bare (-111)-oriented monoclinic HfO2 surface, ordered monolayer of the sulfonic acid C18H38O3S (R-SO3H → RSO3* + H*, R = octadecyl, H* on a surface anion), coverage 4.58 molecules nm⁻², 2 per surface cell; rev-vdW-DF2 (remark: this kind of calculation missed its lab check; such tilts were far too large); tail tilt ⟨θ⟩ from the surface normal: 40.5 deg